DFT results

Q: What does RPBE//rev-vdW-DF2 give for the reaction Ru(CH3C(CH)C(CH2)CH3)(CO)3* → Ru(CO)3* + CH3C(CH)C(CH2)CH3* on Ru(10-11) (remark: this method puts whole depositions too far uphill; a ligand is bound by another atom than usual)?
A: The reaction energy with each species adsorbed separately is -0.14 eV.